First-principles data

According to ωB97M-V//ωB97X-D3(BJ), the BHF + F⁺ + 2e⁻ channel in the electron ionization of gas-phase BHF₂ (remark: not checked against measurements) has a thermochemical threshold energy at 0 K of 24.87 eV. According to r2SCAN-D4//ωB97X-D3(BJ), the gas-phase dissociative electron attachment e⁻ + CH2=NH → CH2 + NH⁻ (parent molecule: methanimine) (remark: not checked against measurements) has a thermochemical threshold energy at 0 K of 6.01 eV. At the B2GP-PLYP-D3(BJ)//ωB97X-D3(BJ) level, the gas-phase dissociative electron attachment e⁻ + InHEt → InEt + H⁻ (remark: not checked against measurements) shows a thermochemical threshold energy at 0 K of 0.79 eV. According to B2GP-PLYP-D3(BJ)//ωB97X-D3(BJ), the electron-attachment-induced cleavage of vapor-phase BiOF into neutral BiO and the atomic fluorine anion (remark: not checked against measurements) has a thermochemical threshold energy at 0 K of 0.52 eV.